We ran r2SCAN on r2SCAN+rVV10 geometries on reacted XeF2 (split into CH3FXe (with CH3 from the slab, with no bond to the surface) and F (on Si)) on α-cristobalite SiO2(101) with a surface Si–CH3 density of 4.9 nm⁻² (adsorbed at a surface density of 0.61 × 10¹⁴ per cm²) (remark: other products may be lower) and found that its ΔE_vac relative to the adsorbate-free surface is 0.29 eV.
When reacted Si(nPr)Cl3 (split into C3H7Cl2Si (on Hf and O) and Cl (on Hf)) on hydroxylated m-HfO2(-111) with terminal and bridging OH coverages of 2.3 and 2.3 nm⁻² (adsorbed at a surface density of 0.76 × 10¹⁴ per cm²) is calculated with r2SCAN on r2SCAN+rVV10 geometries (remark: other products may be lower), the ΔE_vac relative to the adsorbate-free surface is 0.10 eV.
When intact adsorbed Ti(OiPr)4 on clean α-Al2O3(0001) slab (adsorbed at a surface density of 0.73 × 10¹⁴ per cm²) is calculated with r2SCAN on r2SCAN+rVV10 geometries, the ΔE_vac relative to the adsorbate-free surface is -0.88 eV.
We ran r2SCAN on r2SCAN+rVV10 geometries on intact adsorbed SiH2 on clean Si(100)-p(2×2) with buckled dimers (adsorbed at a surface density of 0.85 × 10¹⁴ per cm²) and found that its ΔE_vac relative to the adsorbate-free surface is -0.24 eV.